DFT results

orthorhombic Ge1 O8 Si3 (Imm2, No. 44) was studied in DFT-LDA (remark: doubtful: it includes the strain energy of another functional's geometry), where its total-energy difference E − E(ordered Cmmm) equals 2.749 meV per atom.